DFT results

With r2SCAN+rVV10, we obtain for the (100) facet of yttrium silver selenide (YAgSe<sub>2</sub>) in P-42<sub>1</sub>m, tetragonal (t<sub>film</sub> = 13.2 Å) (remark: doubtful: it includes the strain energy of another functional's geometry) a surface energy σ of 0.73 J/m^2.
With GGA-PBEsol, we obtain for a neutral vacancy on the Sr sublattice in SrSb<sub>2</sub>Se<sub>4</sub> in Fdd2, orthorhombic (supercell size: 28 atoms, reference: pure elements) (remark: doubtful) a formation energy of 4.76 eV.